Simulation summary

non-crystalline In₂O₃, In atom (bonded to 5 O; 2.72 Å from the defect) at an O vacancy (charge +2; the missing O was bonded to 3 In; nearest metals In at 2.2 Å, In at 2.6 Å, In at 2.7 Å, In at 3.4 Å and In at 3.7 Å); r²SCAN (remark: such values missed their lab check, which had only other elements; a learned potential made the glass; includes a lasting rearrangement of the glass); ¹¹⁵In NQCC (C_Q): 238 MHz; asymmetry parameter of the nuclear quadrupole interaction: 0.60
cubic carbon in Fd3̄m, no. 227, substitutional O, q = +1, 1 unpaired spin, without phonon-carrier scattering; PBEsol (partly with r2SCAN force constants) + T-matrix and Boltzmann transport (remark: the same calculation in r2SCAN missed its lab check on dopants that give free carriers; leaves out scattering by the defect's spin or reorientation; from a small supercell, whose images affect the defect strongly); critical defect density n_c for a 10% loss of lattice thermal conductivity (LTC) at room temperature: 2.7e+18 cm⁻³; critical defect density n_c for a 50% loss of lattice thermal conductivity (LTC) at room temperature: 4.2e+19 cm⁻³